First-principles data

compound, system, theory, remark, binding energy to the wall (positive if they attract) [eV], size of its energy difference between the two domains [eV]
missing O atom at the (010) 180° domain wall of ferroelectric orthorhombic HfO₂ (space group Pca2₁), "defect of charge 0 at the 3-coordinated O site (0.25, 0.75, 0.25) in paraelectric parent coordinates, one per 53 Å² of wall, tetragonal pattern unreversed, polar layers unshifted", LDA on r2SCAN+rVV10 geometries, not checked against measurements, 0.056, 0.001